DFT results

In5GaN3As3 [P31m, no. 157] | DFT (LDA) | near-Fermi-level density of states (DOS, window half-width ≈ 0.4 eV): 0.219 states/eV per atom | Hill shear modulus: 26.36 GPa | E_Hill: 71.50 GPa | stiffness matrix element C11: 110.9 GPa | stiffness matrix element C12: 64.46 GPa | stiffness matrix element C13: 59.34 GPa
Y3InP4 [Pm-3m, no. 221] | optB88-vdW | near-Fermi-level density of states (DOS, window half-width ≈ 0.4 eV): 0.235 states/eV per atom
Pt5AgCu3Al3 [P2/m] | DFT (PBE) | near-Fermi-level density of states (DOS, window half-width ≈ 0.4 eV): 0.218 states/eV per atom
rock-salt zirconium mononitride [Fm-3m, no. 225], S_N, 1 of 16 replaced | DFT (PBE) | near-Fermi-level density of states (DOS, window half-width ≈ 0.4 eV): 0.312 states/eV per atom